alpha-Al2O3, nearest-neighbor N_O–Zr_Al pair
functional: HSE06
remark: N_O–Zr_Al(+4) may not be converged; the host may rearrange around N_O–Zr_Al(+4)
(2+/4+) level relative to the valence band maximum: 0.86 eV
(2+/4+) level's depth below the conduction band minimum: 7.25 eV

ZrSiO4 (I41/amd), vacancy of O next to a vacancy of Si
functional: r2SCAN
remark: the host may rearrange around v_O–v_Si(+1); v_O–v_Si can rearrange into a lower defect; the host may rearrange around v_Si(-1); v_Si can rearrange into a lower defect
binding energy of the complex ((V_O–V_Si)• formed from V_O•• + V_Si′, energy released on pairing): 4.18 eV

groatite (NaCaMn2(HPO4)2(PO4)), (10-1)-oriented surface, terminated by O (out of MnPO2), with O, MnPO (out of MnPO2) and O beneath, from the bulk band edges
functional: r2SCAN+U
ionization energy: 6.30 eV

(110)-oriented AgZn2AlS4 surface (I-42m), AgAlS2-terminated, with S beneath, from the bulk band edges
functional: r2SCAN
ionization energy: 6.17 eV

(0001)-oriented GaS surface (R-3m), S-terminated, with Ga beneath
functional: r2SCAN+rVV10
theoretical surface gap: 1.94 eV

SrAg2SnSe2S2 (C2), (001) surface, ending in half a plane of Sr over Se, Ag and SnS, from the bulk band edges
functional: r2SCAN+rVV10
EA: 3.24 eV

baddeleyite-type HfO2, nearest-neighbor C_O–C_O pair
functional: HSE06
remark: a level of C_O–C_O may be missing
binding energy of the complex ((C_O–C_O)•• formed from C_O• + C_O•, energy released on pairing): 6.24 eV
binding energy of the complex ((C_O–C_O)• formed from C_O× + C_O•, energy released on pairing): 5.77 eV
binding energy of the complex ((C_O–C_O)× formed from C_O′ + C_O•, energy released on pairing): 4.98 eV
binding energy of the complex ((C_O–C_O)′ formed from C_O′′ + C_O•, energy released on pairing): 3.81 eV
binding energy of the complex ((C_O–C_O)′′ formed from C_O′ + C_O′, energy released on pairing): 2.53 eV
binding energy of the complex ((C_O–C_O)′′′′ formed from C_O′′ + C_O′′, energy released on pairing): -1.09 eV

ZnS (F-43m), Mo migration by the interstitial mechanism, zinc-blende, charge 0
functional: HSE06
remark: At the highest saddle the closed shell isn't the lowest electronic state; If the spin changes on the way, to 4 unpaired electrons, the barrier in r2SCAN could be as low as 0.73 eV; If the spin changes on the way, to 4 unpaired electrons, the barrier in HSE06 could be as low as 0.77 eV; If the spin changes on the way, to 2 unpaired electrons, the barrier in r2SCAN in the smaller cell could be as low as 1.20 eV
migration barrier for 3D percolation: 2.00 eV